Crystal, Symmetry, Case, Functional, Remark, Result
amorphous In-Ga-Zn oxide (In:Ga:Zn = 1:2:1), -, "Ga atom (neighbours O at 1.84, 1.88, 1.88 and 1.93 Å; nearest metal Ga at 2.85 Å; 2.32 Å from the defect) at an O vacancy holding one H (charge 0; as H on metal; the missing O was bonded to 1 In and 2 Ga; nearest metals Ga at 1.8 Å, Ga at 2.3 Å, Ga at 3.1 Å, In at 3.4 Å and Ga at 3.5 Å)", r2SCAN, a learned potential made the glass; this form is never the stable one in HSE06, Ns↑ − Ns↓ in the atom's PAW sphere 0.003 electrons; p-orbital spin population in the atom's PAW sphere 0.002 electrons; spin-up minus spin-down d occupation in the atom's PAW sphere 0.000 electrons
zircon-type ZrSiO₄, -, "phosphorus–phosphorus complex (P_Si–P_Si), charge +1, spin 1/2, about Cs symmetry, nucleus: O with 1 P at 1.55 Å and 2 Zr at 2.24 to 2.33 Å, 4.37 Å from the atom with the most spin, mean of 2 alike", HSE06, this charge is never the stable one, isotropic hyperfine parameter a for ¹⁷O -2.66 MHz; ¹⁷O anisotropic hfi parameter (A∥ − a)/2 -0.19 MHz; oxygen-17 quadrupole coupling constant (QCC) -5.48 MHz; nuclear quadrupole coupling asymmetry η 0.37; spin density integrated over the atom's Voronoi cell 0.001 electrons
adsorbate-free Ag(111) surface, -, "ordered monolayer of the alcohol C10H5F17O (R-OH → RO* + ½ H2, R = 1H,1H,2H,2H-perfluorodecyl), 2.78 molecules per nm², 1 per cell", rev-vdW-DF2, this kind of calculation missed its lab check; such changes were mostly too negative, work function difference (coated minus uncoated) -0.09 eV
"NiCl₂* → NiCl* + Cl* on I-precovered, Si-terminated NiSi₂(111) (6.1 I/nm²)", -, 1.15 nm² cell, r2SCAN+rVV10//rev-vdW-DF2, the same calculation in rev-vdW-DF2 missed its lab check on clean surfaces' barriers; a bond is so stretched that an adsorbate may be little more than its pieces; further bonds break past the saddle, activation barrier relative to the adsorbed reactant 0.02 eV
bixbyite Y₂O₃, -, "iron substituting for yttrium (Fe_Y), on the Y site with 6 O neighbours at a mean 2.28 Å, net spin 5 μB at charge 0 and 4 μB at charge -1", DD-r2SCAN, such values missed their lab check, "PL FWHM (0 K, electron capture, initial charge 0) 0.62 eV"
hexagonal Ru, #194, "chlorine atoms randomly occupying ruthenium lattice sites, 3.1 per 100 lattice sites", PBEsol, -, typical nearest-neighbor distance d(Cl–Cl) 3.55 Å; typical separation of Cl from its nearest Ru neighbour 2.30 Å; typical nearest-neighbor distance d(Ru–Ru) 2.60 Å
the gas-phase protolysis Ru(C2H5)Cp(CO)2 + HBr → RuCpBr(CO)2 + C2H6, -, -, transition-state theory with Eckart tunneling on ωB97M-V//ωB97X-D3(BJ), this method missed its lab check on rates, "log10 k at 100 °C (high-pressure limit, k in cm³ molecule⁻¹ s⁻¹) -22.5; log10 k at 200 °C (high-pressure limit, k in cm³ molecule⁻¹ s⁻¹) -20.7; log10 k at 300 °C (high-pressure limit, k in cm³ molecule⁻¹ s⁻¹) -19.5; log10 k at 400 °C (high-pressure limit, k in cm³ molecule⁻¹ s⁻¹) -18.6"
"Si(100)-(2×1), with one Br on each dimer atom", -, "Ga atom (in C2H6Ga; bonded to 2 C, and to Br of the surface) of reacted GaMe3 (split into C2H6BrGa (with Br from the slab, with no bond to the surface) and CH3 (on Si)), coverage 0.85 per nm²", r2SCAN ΔSCF on r2SCAN+rVV10 geometries, "its lab check passed, but had no case like this; its calibration, in a metal, may not carry over; other products may be lower", binding energy Eb of the gallium 2p3/2 level with respect to the vacuum level of the surface without adsorbates (calibrated to one measured line) 1123.01 eV
dissociation of Ir(acac)(CO)₂* into Ir(CO)₂* and acac* on Ir(111) holding 11.2 Al adatoms per nm², -, "1.61 nm² cell, acac: acetylacetonate", optB88-vdW//rev-vdW-DF2, "the same calculation in rev-vdW-DF2 missed its lab check on clean surfaces' barriers; the surface itself rearranges; the layer rearranges into a higher form than its reference, and a lower one may exist; the search may have missed a lower arrangement of the layer; no saddle was found on the path; it binds differently on the clean surface", "peak energy shift ΔE_peak vs. the clean surface (proposed path, gas-referenced energies) -2.26 eV"
V_O near the a-HfO₂/1L-WSe₂ interface, -, "6.3 Å into the amorphous HfO2 from interface 1, total charge 0, reaction: among the atoms of the O vacancy + H2, a step that breaks Hf-O, Hf-O, Hf-O and Hf-H and forms Hf-H and Hf-O", RPBE, "one path at one site in one model; a more direct path may be much lower; the H2 is bound to the site; a doubtful saddle; no saddle lies above both ends; more than one step, with one saddle converged; not checked against measurements", reverse barrier 1.48 eV
Ge(100)-2×1 with the dangling bond of every dimer atom saturated by one H, -, "etch step (*Ge)2(*GeH)Ge• + HF(g) → (*Ge)2(*GeH)GeF + H(g) (the dangling bond taking F from HF), 1.28 nm² cell", rev-vdW-DF2//r2SCAN+rVV10, not checked against measurements, energy of the separated products relative to the separated reactants 1.27 eV
α-cristobalite SiO₂(101) surface with 4.9 single silanols/nm², -, "etch step (*NH)SiF2(CH3) + HF(g) + NH3(g) → *NH2 + NH3(g) + SiF3(CH3)(g) (HF breaking the last Si-N back bond, with NH3 as the proton's relay), 1.63 nm² cell", r2SCAN+rVV10, this method missed its lab check on barriers; a lower path may exist; a proton is already shared or passed in the adsorbed state, E_act (adsorbed reactants → TS) 0.59 eV
reaction Rh(CH2CHCHCH2)(Cp)* → Rh(cyclo[CCHCHCHCH])(CH2CHCHCH2)* + H* on Rh(100), -, -, harmonic transition-state theory on rev-vdW-DF2, this method missed its lab check on barriers; it probably has a faster way to split, log10 of the probability of reaction per surface impingement from the gas at 300 °C 0.0
bare molybdenum (110) substrate, -, "band of the C-C stretch of CH3 bonded to C (mixed with the rock of CH3 bonded to C; O-C stretch of CH bonded to two C and O; the lower in wavenumber of 2 such; one mode per cell) at the reacting site after the step AlMe2(OiPr) → AlMe(OiPr)* + Me*, 1.1 nm² cell", PBEsol, not checked against measurements; the product may have lower forms, out-of-plane IR intensity per cell 4.2 km/mol
monoclinic HfO2, P21/c, "interstitial Rh, charge +2, spin 1/2, about Ci symmetry", PBEsol on HSE06 geometries, -, integrated spin density summed over all Hf sites 0.01 electrons; integrated spin density summed over all O sites 0.28 electrons; integrated spin density summed over all Rh sites 0.72 electrons
NiAl, Pm-3m, "Sc migration by the vacancy mechanism, on Al's site, paired with a vacancy of Al", RPBE on r2SCAN geometries, the same calculation in r2SCAN missed its lab check; an upper bound, diffusion activation energy at constant vacancy concentration 1.55 eV